Q: What does LDA on rescaled PBEsol geometries give for the A-type step on the (111) surface of scandium trialuminide (L12 structure, unreconstructed, one layer high, from the vicinal (223) surface with terraces 11.6 Å wide, second lowest-energy edge termination in PBEsol at midway chemical potentials, whose least coordinated atom is Al with 7 neighbours, with 0.33 fewer Sc atoms per period than the crystal and its terraces would have) (remark: the same calculation in r2SCAN+rVV10 missed its lab check)?
A: The step energy per repeat unit at the midpoint of the pure-element chemical potential limits is 749 meV, the formation energy per unit length of step edge (chemical potentials centered between the pure-element bounds) is 131.1 meV/Å, the E_step per period (Al-rich, μ_Al = μ of pure Al) is 417 meV and the E_step per period (Sc-rich, μ_Sc = μ of pure Sc) is 1081 meV.

Q: What does r2SCAN+rVV10 on rescaled PBEsol geometries give for the [001] step on the (110) surface of tungsten [No. 229] (one atomic layer in height, derived from (210) without reconstruction, steps separated by terraces of width 6.7 Å) (remark: this method missed its lab check)?
A: The formation energy per step-edge period is 1027 meV and the step energy per unit length is 324.2 meV/Å.

Q: What does PBEsol give for B-steps, running along a close-packed direction with triangular microfacets, on the (111) surface of aluminum [No. 225] (one atomic layer in height, derived from (331) without reconstruction, steps separated by terraces of width 5.7 Å) (remark: the same calculation in r2SCAN+rVV10 missed its lab check)?
A: The formation energy per step-edge period is 247 meV and the step energy per unit length is 87.1 meV/Å.

Task: estimate the r2SCAN+rVV10 on rescaled PBEsol geometries result for the [11̄1] step on the (110) surface of molybdenum disilicide (C11b structure, unreconstructed, one layer high, from the vicinal (4 3 -1) surface with terraces 13.7 Å wide, lowest-energy edge termination in PBEsol at midway chemical potentials, whose least coordinated atom is Si with 5 neighbours, stoichiometric) (remark: this method missed its lab check).
Answer: formation energy per step-edge period 504 meV and step energy per unit length 111.6 meV/Å

Q: What does r2SCAN+rVV10 on rescaled PBEsol geometries give for the [11̄0] step on the (110) surface of tantalum [No. 229] (one atomic layer in height, derived from (9 9 2̄) without reconstruction, steps separated by terraces of width 14.8 Å) (remark: this method missed its lab check)?
A: The formation energy per step-edge period is 948 meV and the step energy per unit length is 203.1 meV/Å.

Task: estimate the r2SCAN+rVV10 on rescaled PBEsol geometries result for the open step edge parallel to [112̄] between (111) terraces of copper [No. 225] (one atomic layer in height, derived from (132) without reconstruction, steps separated by terraces of width 5.0 Å) (remark: this method missed its lab check).
Answer: formation energy per step-edge period 652 meV and step energy per unit length 149.0 meV/Å

Q: What does RPBE on rescaled PBEsol geometries give for B-steps, running along a close-packed direction with triangular microfacets, on the (111) surface of rhodium [No. 225] (one atomic layer in height, derived from (775) without reconstruction, steps separated by terraces of width 14.6 Å) (remark: the same calculation in r2SCAN+rVV10 missed its lab check)?
A: The formation energy per step-edge period is 401 meV and the step energy per unit length is 147.5 meV/Å.

Q: What does r2SCAN+rVV10 on rescaled PBEsol geometries give for the open step edge parallel to [112̄] between (111) terraces of cobalt disilicide (structure: fluorite (C1), reconstruction: none, terrace termination: full Si-Co-Si layer, step height: one layer, vicinal surface: (153), terrace width: 5.6 Å, edge termination: third lowest in PBEsol energy at mid-range μ, least coordinated atom: Co (CN 4), Si deficiency relative to bulk and terraces: 1 per period) (remark: this method missed its lab check)?
A: The step energy per repeat unit at the midpoint of the pure-element chemical potential limits is 2308 meV, the formation energy per unit length of step edge (chemical potentials centered between the pure-element bounds) is 355.0 meV/Å, the E_step per period (Co-rich, μ_Co = μ of pure Co) is 1983 meV and the E_step per period (Si-rich, μ_Si = μ of pure Si) is 2632 meV.